{"formula": "Ga7 Pt4", "sg": "Fd-3m, #227", "xc": "r2SCAN meta-GGA", "shear elastic modulus [GPa]": 15, "elastic modulus [GPa]": 44}
{"formula": "Ag1 Hf2 Se4", "sg": "P2/m, #10", "xc": "r2SCAN+rVV10", "formation energy from the elements [eV/atom]": -1.29}